Computed values

| compound | theory | result |
|---|---|---|
| TaPt2 contact to ZnO (10-10) | r2SCAN meta-GGA | interfacial energy 0.91 J/m^2 |
| TaSi2 (10-10)/HgCdO2 (100) interface | r2SCAN+rVV10 | shortest nearest-neighbour distance across the interface 1.64 angstrom; interfacial dipole shift -0.68 eV |